Computed values

rhombohedral HgIn(01$\bar{1}$2)/rhombohedral Bi$_4$Se$_3$(0001) stack; r²SCAN+rVV10; interface separation energy 0.61 J/m2; shortest nearest-neighbor distance across the interface 3.17 angstrom; ΔΦ (HgIn relative to Bi$_4$Se$_3$) -0.41 eV
rhombohedral CuAlO$_2$(01$\bar{1}$2)/orthorhombic AgCuS(010) stack; r²SCAN+rVV10; interface separation energy 0.57 J/m2; shortest nearest-neighbor distance across the interface 2.30 angstrom; interfacial dipole -0.76 eV
orthorhombic SrZrO$_3$(001)/tetragonal MnF$_2$(100) stack; r²SCAN+rVV10; interface separation energy 1.78 J/m2; shortest nearest-neighbor distance across the interface 1.96 angstrom; interfacial dipole -1.50 eV
cubic CaF$_2$(111)/rhombohedral SbI$_3$(0001) stack; r²SCAN+rVV10; interface separation energy 0.21 J/m2; shortest nearest-neighbor distance across the interface 3.21 angstrom; interfacial dipole 0.08 eV
ε-Cu$_{15}$Si$_4$(110)/hexagonal Hf$_5$Al$_3$N(10$\bar{1}$0) stack; r²SCAN+rVV10; interface separation energy 3.48 J/m2; shortest nearest-neighbor distance across the interface 2.33 angstrom; ΔΦ (Cu$_{15}$Si$_4$ relative to Hf$_5$Al$_3$N) -0.28 eV
rhombohedral NiS(11$\bar{2}$0)/fcc Au(100) stack; r²SCAN+rVV10; interface separation energy 1.48 J/m2; shortest nearest-neighbor distance across the interface 2.37 angstrom; ΔΦ (NiS relative to Au) 0.15 eV
fcc Co(100)/tetragonal AlInP$_2$(001) [zincblende (100)] stack; r²SCAN+rVV10 (remark: this method failed a lab check: work of separation); interface separation energy 2.37 J/m2
Im-3m Ta(110) on I-42d CuGaS2(101); r²SCAN+rVV10 (remark: this method failed a lab check: work of separation); interface separation energy 2.89 J/m2